As2Ga3Sb(100) surface [I-4m2], 6.2 Å thick film by r2SCAN+D3(BJ) (remark: doubtful: so small a gap may close between the k-points) => calculated band-gap energy 0.02 eV
ordered Sn0.5Ge0.5O2 [Pmn21] by PBE0@PBE => calculated band-gap energy 3.11 eV